First-principles data

At the HSE06 level, KY2CuS4 (Cmcm) shows a theoretical smallest direct band-gap energy E_g,dir of 2.05 eV and a theoretical fundamental gap including spin–orbit effects of 1.90 eV.
According to r2SCAN+U, Sr12CoMo11O48 (C2, #5) has a density of 4.64 g/cm³ and an E_hull (compound itself excluded from the hull) of 31 meV/atom.
According to r2SCAN, YAl7N8 (Cm, #8) has a ΔH_f of -1.5 eV atom⁻¹.
At the r2SCAN+rVV10 level, GeSi11C12 (Pm, #6) shows a theoretical energy gap of 2.5 eV.
According to r2SCAN+rVV10, CuHg2AlSe4 (I-4) has a V/N of 25 Å³ per atom.
According to r2SCAN, GdPaZr6O16 (I-4m2, #119) has a ΔH_f of -3.8 eV atom⁻¹.
According to r2SCAN+rVV10, Na3Mg4CdOF11 (Pm, #6) has a density of 3.78 g/cm³, an E_hull (compound itself excluded from the hull) of 58 meV/atom and a cohesive energy per atom of 4.55 eV atom⁻¹.
According to r2SCAN+rVV10, GaAlS3 (R3m, #160) has a density of 3.28 g/cm³, an E_hull (compound itself excluded from the hull) of 6 meV/atom and a cohesive energy per atom of 4.24 eV atom⁻¹.